Computed values

Task: estimate the r2SCAN+rVV10//rev-vdW-DF2 result for BF3(ads) → BF2(ads) + F(ads) on the Rh(100) surface (remark: the same calculation in rev-vdW-DF2 missed its lab check).
Answer: activation energy from the adsorbed reactant 0.57 eV and energy of the activated complex relative to the reactant in the gas phase 0.25 eV

Q: What does optB88-vdW//rev-vdW-DF2 give for C2H4_ad → 2 CH2_ad on Co/Si-terminated CoSi2(110) (remark: the same calculation in rev-vdW-DF2 missed its lab check)?
A: The activation energy from the adsorbed reactant is 1.43 eV and the energy of the activated complex relative to the reactant in the gas phase is -0.05 eV.